First-principles data

Crystal & System & Method & Remark & Result \\
\hline
reaction vtms* → Si(CH3)3* + CH2CH* on Cu(111) & vtms: vinyltrimethylsilane, SiC5H12 & RPBE//rev-vdW-DF2 & not checked against measurements & reaction energy at infinite separation of the adsorbed species 0.67 eV \\
otherwise H-passivated Ge(110) surface & reaction Br* + H* → HBr(g) (recombinative desorption) at two bonded surface atoms (Ge-Br and Sn-H), in-plane supercell area 1.36 nm² & HSE06-D3(BJ)//r²SCAN+rVV10 with a ωB97M-V cluster correction & not checked against measurements & energy change of reaction, final state = separated products 1.99 eV; ΔE(ads. products), pre-desorption reaction energy 1.62 eV; desorption energy of the gas-phase product 0.37 eV \\
H-precovered 4H-SiC(0001) surface with bilayer steps, bare only where the reaction needs open sites & reaction SiHCl(g) → SiHCl* (addition to dangling bonds; one Si atom bonds to the bare site) at a bare C atom at a step's edge, next to an H-covered C atom, in-plane cell area 2.62 nm² & HSE06-D3(BJ)//r²SCAN+rVV10 & not checked against measurements & overall reaction energy, from the separated reactants to the product -2.71 eV \\
β-Si$_3$N$_4$(0001) surface with 6.0 NH$_2$ groups and 6.0 NH groups per nm² & etch step (*N)2SiF2 + HF(g) + iPrOH(g) → (*N)SiF3 + *NH + CH3(CH(CH3)(OH))(g) (HF breaking the Si-N back bond, with iPrOH as the proton's relay; once the site has reacted with 1 HF; the site also has a dative bond to *NH2), A$_{cell}$ = 1.50 nm² & rev-vdW-DF2//r²SCAN+rVV10 & not checked against measurements; other bonds change too & rxn energy (sep. reactants → sep. products, best site found) -1.27 eV \\
the reaction NH2* + O* → NH* + OH* on Mo/N-terminated β-Mo2N(001) & - & r²SCAN+rVV10//rev-vdW-DF2 & not checked against measurements & reaction energy at infinite separation of the adsorbed species 0.16 eV \\
alpha-cristobalite SiO$_2$ (101) surface, single silanol coverage 4.9 /nm² & reaction O-MoCl4* + AlEt3 → O-MoEtCl3* + AlEt2Cl (ligand swap with a co-reactant; following O-H* + MoCl5 → O-MoCl4* + HCl; the grafted Mo is bonded to one O of the surface), in-plane supercell area 1.63 nm² & HSE06-D3(BJ)//r²SCAN+rVV10 with a ωB97M-V cluster correction & not checked against measurements & reaction energy ΔE, separated reactants → separated products -1.16 eV; energy of reaction from isolated reactants to adsorbed products, before any product desorbs -2.52 eV; desorption energy of the gas-phase product 1.36 eV \\
*Ti(NH$_3$)I$_3$ → *Ti(NH$_2$)I$_3$ + *H on the N/Ti-terminated TiN(100) facet & - & optB88-vdW//rev-vdW-DF2 & this method puts whole depositions too far uphill & reaction energy at infinite separation of the adsorbed species -0.62 eV \\
the reaction SiH3* → SiH2* + H* on Si-terminated IrSi(011) (axes b < a < c) & - & RPBE//rev-vdW-DF2 & not checked against measurements & reaction energy at infinite separation of the adsorbed species -0.21 eV \\